Formula  Case  Functional  Remark  Thermodynamic threshold energy at 0 K [eV]
gas-phase dissociative electron attachment e⁻ + Cu(acac)(OH2) → Cu(acac)⁻ + H2O  acac: acetylacetonato  ωB97M-V//ωB97X-D3(BJ)  not checked against measurements  0.38